Computed values

crystal, system, theory, remark, "FS segregation energy with the solute in its most stable site on either fracture surface, substitutional site in bulk Nb as zero (negative = bound) [eV]"
Co at the Σ3 (111)[1-10] symmetric tilt grain boundary of bcc Nb, Γ = 1/0.76 atoms/nm², DFT-r2SCAN, not checked against measurements; a lower structure of the clean boundary exists; the host has moments that may be an artifact, -0.58